First-principles data

## As• defect bonded to one each of Al, Ga and In near the Al₂O₃/In₀.₅Ga₀.₅As(001) (As-terminated) interface, 1.0 Å into the In0.5Ga0.5As from interface 2, the lower As-terminated (001) face of In0.5Ga0.5As against Al2O3, total charge 0, reaction: As-H + NH3 → As-NH2 + H2
HISS results
remark: one path at one site in one model; an end point may not be fully relaxed; more than one step, with one saddle converged; not checked against measurements
TS energy vs. isolated neutral passivated site + NH₃(g): 2.56 eV